Computed values

We ran PBEsol on HSE06 geometries on a Mg vacancy next to Ga replacing Mg in MgO (#225) (charge +1, spin 1, about C2v symmetry, nucleus: Mg with 6 O at 2.04 to 2.15 Å, 2.15 Å from the atom with the most spin, mean of 4 alike) and found that its ²⁵Mg NQCC is 1.22 MHz and its site spin magnetisation (Voronoi-cell integration) is -0.004 electrons.